- Cd2Sn2As2PSb (C2): PET-OMAD-S (machine-learned potential) enthalpy of formation -0.05 eV per atom
- Nb2MoAl (Ama2): GGA-PBEsol enthalpy of formation -0.21 eV per atom
- Cs2WO2S2 (C2/c): r2SCAN meta-GGA enthalpy of formation -1.83 eV per atom
- NaLi2Sb (R3m): r2SCAN meta-GGA enthalpy of formation -0.64 eV per atom
- Zr8Fe3Ni (P422): MACE-MPA-0 (machine-learned potential) enthalpy of formation -0.18 eV per atom
- SiGe3S4Se4 (Imm2): HSE06+D3(BJ) enthalpy of formation -0.45 eV per atom
- Cd3MgGe8 (R-3m): HSE06 hybrid DFT enthalpy of formation 0.18 eV per atom
- K2Cs2OBr2 (I4/mmm): SevenNet-l3i5 (machine-learned potential) enthalpy of formation -1.55 eV per atom
- HgNiYSi2 (I-4m2): SevenNet-l3i5 (machine-learned potential) enthalpy of formation -0.39 eV per atom
- Mg2SrH6 (P4/mmm): vdW-DF-C09 enthalpy of formation -0.45 eV per atom
- AlGa2BP4 (Amm2): SCAN (remark: doubtful: it includes the strain energy of another functional's geometry) enthalpy of formation -0.35 eV per atom
- LaEuPo2 (P4/mmm): r2SCAN meta-GGA enthalpy of formation -1.59 eV per atom
- RbZn2BO3Cl2 (R32): r2SCAN+D4 enthalpy of formation -2.06 eV per atom
- MgZr2Ga (P4/mmm): GGA-PBEsol enthalpy of formation -0.28 eV per atom
- CdZr3N (Pmmm): r2SCAN meta-GGA enthalpy of formation -0.88 eV per atom
- Al4PtIr3 (P4/mmm): GGA-PBEsol enthalpy of formation -0.93 eV per atom